Simulation summary

TiMoAlN in P63mc, no. 186; optB88-vdW; density of electronic states g(E) within roughly 0.4 eV on either side of the Fermi level: 0.603 states/eV per atom
SnSi6C4Ge3 in P1, Al substituting for Si (site 1 of 6), 1 in 18; r2SCAN+SOC (remark: doubtful: it includes the strain energy of another functional's geometry); ΔE_sub: -1.84 eV
CeFe2P2 in I4/mmm, (100) surface, 5.7 Å film; HSE; density of electronic states g(E) within roughly 0.2 eV on either side of the Fermi level: 0.629 states/eV per atom
SrY4Se5 (110) surface in C2/m, no. 12, 7.7-Å-thick slab; GGA-PBEsol; work function: 3.34 eV
LaPdNiGe2 (100) surface in P4/nmm, no. 129, 8.4-Å-thick slab; optB86b-vdW; density of electronic states g(E) within roughly 0.2 eV on either side of the Fermi level: 0.500 states/eV per atom
Y2Rh3Ge in R-3m, no. 166, lanthanum on the yttrium site (La_Y), 1-in-8 replacement; r²SCAN; ΔE_sub: 0.26 eV
Ti2VC2 in C2/m, no. 12, neutral vacant vanadium site (Va_V), relative to the pure elements, supercell of 30 atoms; GGA-PBEsol; defect formation enthalpy ΔHf: 4.15 eV
rutile-type IrO2; BEEF-vdW; density of electronic states g(E) within roughly 0.4 eV on either side of the Fermi level: 0.515 states/eV per atom